Calculated properties

With r2SCAN, we obtain for Sc4PdAu3 (Pmmm) a width of the photon-energy range with hyperbolic dispersion of 0.00 eV and an interband ε$_{2}$ averaged over 800–2500 nm of 14.

Calculations on trigonal Y$_{2}$Sc$_{4}$Se$_{9}$ (P$\bar{3}$c1) with r²SCAN+rVV10 shifted to the HSE06 gap yield an ordinary refractive index at 589 nm of 3.03 and a n (E ∥ c, λ = 589 nm) of 3.10.

Calculations on Sc2PdAl6 (P-3m1) with r2SCAN (remark: metallic, and in good metals electrons carry most of the heat) yield a bulk-to-shear modulus ratio of 2.41, a v$_{l}$ of 6.32 km/s, a shear wave velocity of 3.27 km/s, a mean sound speed of 3.66 km/s, a Debye temperature of 419 K and a κ$_{L}$,min of 1.1 W m-1 K-1.

With r2SCAN, we obtain for monoclinic Ca$_{3}$ReO$_{6}$ (P2$_{1}$/c) a conduction-band effective mass of 2.20 m₀.

Calculations on monoclinic RbLiGeBr$_{4}$ (P2$_{1}$/m) with r²SCAN+rVV10 shifted to the HSE06 gap yield a n (λ = 589 nm, E nearly ⊥ ab) of 1.94, a refractive index at 589 nm for light polarized along b of 1.97 and an index of refraction at 7° to the a-axis for a wavelength of 589 nm of 2.07.

With r2SCAN, we obtain for monoclinic ZrV$_{5}$P$_{3}$ (P2$_{1}$/m) a d ln M/d ln V of 12.5 and a bulk modulus of 175 GPa.

Calculations on monoclinic HfZr$_{2}$Pd$_{2}$Cu$_{2}$As$_{4}$ (Pm) with r2SCAN yield a ρλ along the worst axis of 37.0 ×10⁻¹⁶ Ω m².

Calculations on Sn3AsP2 (I4/mmm) with r2SCAN yield a tin 5s density of states at the Fermi energy per eV per tin atom of 0.14, a tin 5p density of states at the Fermi energy per eV per tin atom of 0.20, an arsenic 4s density of states at the Fermi energy per eV per arsenic atom of 0.023, an arsenic 4p density of states at the Fermi energy per eV per arsenic atom of 0.24 and a phosphorus 3p density of states at the Fermi energy per eV per phosphorus atom of 0.25.

With r2SCAN, we obtain for rhombohedral ScZrNS (R3m) a L* value of 74, a color coordinate a* of -2, a color parameter b* of 9 and a C* (CIELAB color) of 9.

Calculations on KSr2RuO5 (Immm) with r2SCAN yield a conduction-band effective mass of 3.30 m₀.

With r2SCAN, we obtain for rhombohedral K$_{7}$CaGd$_{2}$B$_{15}$O$_{30}$ (R32) a ΔE$_{hull}$ of 6 meV/atom, a cohesive energy E$_{c}$ of 6.25 eV per atom and a calculated density of 2.71 g/cm3.

With r2SCAN, we obtain for orthorhombic NiPt$_{3}$ (Imm2) an optical absorption per unit volume of a small spherical particle in water between 400 and 700 nm of 14 μm²/μm³ and an optical absorption per unit volume of a small spherical particle in water between 700 and 1350 nm of 2.8 μm²/μm³.